Q: What does PBEsol on HSE06 geometries give for an oxygen vacancy complexed with silicon incorporated on the zirconium sublattice in monoclinic zirconium oxide (charge -1, spin 1/2, on the O site with 3 Zr at a mean 2.09 Å, about C1 symmetry, nucleus: Zr with 7 O at 2.04 to 2.29 Å, 3.41 Å from the atom with the most spin) (remark: the isotropic part is numerically unsure by about 3 MHz; the isotropic part lacks core polarization)?
A: The ⁹¹Zr isotropic hyperfine coupling constant is -9.27 MHz.